| formula | case | theory | remark | result |
|---|---|---|---|---|
| Si$_{0.4}$N$_{0.4}$O$_{0.2}$ glass | Cd at the Si position, avg. over sites | hybrid DFT (HSE06) | this method missed its lab check in oxides; a learned potential made the glass; only 2 of 6 sites gave a value | vertical (Franck–Condon) -2 → -1 transition level above the VBM 0.83 eV; unrelaxed charge transition level, energy below E$_{CBM}$, -2 → -1 in the -2 geometry 4.13 eV |
| In$_{0.1429}$Ga$_{0.1429}$Zn$_{0.1429}$O$_{0.5714}$ glass | Ru interstitial defect, avg. over sites | hybrid DFT (HSE06) | this method missed its lab check; a learned potential made the glass | vertical (Franck–Condon) +2 → +3 transition level above the VBM 0.89 eV; unrelaxed charge transition level, energy below E$_{CBM}$, +2 → +3 in the +2 geometry 1.80 eV; vertical (Franck–Condon) +1 → +2 transition level above the VBM 1.45 eV; unrelaxed charge transition level, energy below E$_{CBM}$, +1 → +2 in the +1 geometry 1.30 eV |
| Zr$_{0.3333}$O$_{0.6667}$ glass | Pd at the Zr position, avg. over sites | hybrid DFT (HSE06) | this method missed its lab check; a learned potential made the glass; only 2 of 6 sites gave a value | vertical (Franck–Condon) 0 → +1 transition level above the VBM -0.14 eV; unrelaxed charge transition level, energy below E$_{CBM}$, 0 → +1 in the 0 geometry 5.33 eV |
| Hf$_{0.3333}$O$_{0.6667}$ glass | Hf vacancy, avg. over sites | hybrid DFT (HSE06) | this method missed its lab check; a learned potential made the glass; only 2 of 6 sites gave a value | vertical (Franck–Condon) -4 → -3 transition level above the VBM 0.58 eV; unrelaxed charge transition level, energy below E$_{CBM}$, -4 → -3 in the -4 geometry 4.95 eV |
| Si–N glass (42.9 at.% Si and 57.1 at.% N) | holes trapped by the film itself, avg. over sites | hybrid DFT (HSE06) | this method missed its lab check in oxides; a learned potential made the glass | vertical (Franck–Condon) +1 → 0 transition level above the VBM 1.33 eV; unrelaxed charge transition level, energy below E$_{CBM}$, +1 → 0 in the +1 geometry 2.88 eV |
| Al$_{0.4}$O$_{0.6}$ glass | S at the Al position, avg. over sites | hybrid DFT (HSE06) | this method missed its lab check; a learned potential made the glass | vertical (Franck–Condon) +2 → +1 transition level above the VBM 2.99 eV; unrelaxed charge transition level, energy below E$_{CBM}$, +2 → +1 in the +2 geometry 2.47 eV; vertical (Franck–Condon) 0 → +1 transition level above the VBM 0.35 eV; unrelaxed charge transition level, energy below E$_{CBM}$, 0 → +1 in the 0 geometry 5.11 eV |